Calculated properties

Task: estimate the LC-ωPBE result for an unsaturated bond on a C atom bonded to three Si atoms, close to the interface of SiO2 on the polar faces of 4H-SiC, model 2 (0.8 Å into the 4H-SiC from interface 2, the C face, (000-1), of 4H-SiC against SiO2, total charge 0, reaction: C• + H2 → C-H + H) (remark: one path at one site in one model; the same calculation in HSE06 missed its lab check).
Answer: transition-state energy relative to the isolated neutral dangling bond and gas-phase H2 1.07 eV, EFS − E(DB⁰) − E(H2, gas) 0.66 eV and ΔE(∞), reactants and products each at infinite separation 0.05 eV

Task: estimate the r²SCAN+rVV10 result for a Si_2O≡Si• defect near the interface of the Al-doped HfO2/SiO2/Si(001) stack (0.4 Å into the Si from interface 4, the lower (001) face of Si against SiO2, total charge 0, reaction: Si• + H2 → Si-H + H) (remark: one path at one site in one model; the released atom ends up bonded, not free; an end point may not be fully relaxed; more than one step, with one saddle converged; the same calculation in HSE06 missed its lab check).
Answer: transition-state energy relative to the isolated neutral dangling bond and gas-phase H2 0.85 eV